r2SCAN gives tetragonal SrLa$_4$Ni$_2$N$_5$ [I4/mmm] (remark: the magnetic order is undecided) a total magnetic moment per atom of 0.08 μ_B/atom.
r2SCAN predicts that orthorhombic Al$_2$W$_3$N$_6$ [Cmcm] has a total magnetic moment per atom of 0.00 μ_B/atom.
r2SCAN predicts that monoclinic Na$_2$Ti$_5$Se$_8$ [Cm] (remark: the magnetic order is undecided) has a total magnetic moment per atom of 0.14 μ_B/atom.
r2SCAN+rVV10 predicts that ZnGa2SiS6 [P-4] has a total magnetic moment per atom of 0.00 μ_B/atom.
r2SCAN+rVV10 gives monoclinic BiGeSe$_4$ [P2/c] a total magnetic moment per atom of 0.00 μ_B/atom.
r2SCAN+rVV10 predicts that La2MgS4 [I-42d] has a total magnetic moment per atom of 0.00 μ_B/atom.
r2SCAN+U predicts that orthorhombic GaTiO$_3$ [Cmcm] has a total magnetic moment per atom of 0.00 μ_B/atom.
r2SCAN predicts that monoclinic BaIr$_5$B$_3$ [C2/c] has a total magnetic moment per atom of 0.00 μ_B/atom.
r2SCAN gives monoclinic NiPd$_3$Au$_7$ [Cm] a total magnetic moment per atom of 0.00 μ_B/atom.
r2SCAN gives monoclinic Ag$_2$ZnSiO$_4$ [Pc] a total magnetic moment per atom of 0.00 μ_B/atom.
r2SCAN predicts that cubic CrNb$_{12}$O$_{12}$ [Im-3m] has a total magnetic moment per atom of 0.12 μ_B/atom.
r2SCAN predicts that Zr3In2B4 [P-3m1] has a total magnetic moment per atom of 0.00 μ_B/atom.
r2SCAN gives rhombohedral MnCo$_3$Al$_3$ [R-3m] (remark: the magnetic order is undecided) a total magnetic moment per atom of 0.76 μ_B/atom.
r2SCAN predicts that orthorhombic Y$_5$Ge [Pnma] has a total magnetic moment per atom of 0.44 μ_B/atom.
HSE06+D3 gives rhombohedral CuAu$_3$TeSe [R3m] a total magnetic moment per atom of 0.00 μ_B/atom.
r2SCAN gives monoclinic CuZr$_2$O$_5$ [C2] a total magnetic moment per atom of 0.00 μ_B/atom.
r2SCAN+rVV10 gives monoclinic Mg$_5$SiP$_2$ [P2$_1$/c] a total magnetic moment per atom of 0.00 μ_B/atom.
r2SCAN predicts that cubic Mn$_2$P [Fm-3m] has a total magnetic moment per atom of 0.00 μ_B/atom.
r2SCAN+U gives tetragonal V$_2$SiO$_6$ [P4$_2$/mnm] a total magnetic moment per atom of 0.00 μ_B/atom.
r2SCAN gives tetragonal FeAlGe [P4/nmm] a total magnetic moment per atom of 0.00 μ_B/atom.
r2SCAN gives orthorhombic OsNbO$_4$ [Pnc2] a total magnetic moment per atom of 0.00 μ_B/atom.
r2SCAN gives cubic AlPO$_4$ [I-43m] a total magnetic moment per atom of 0.00 μ_B/atom.
r2SCAN gives hexagonal WReC$_2$ [P-6m2] a total magnetic moment per atom of 0.00 μ_B/atom.
r2SCAN predicts that trigonal Cs$_3$NaRu$_2$O$_8$ [P-3m1] has a total magnetic moment per atom of 0.00 μ_B/atom.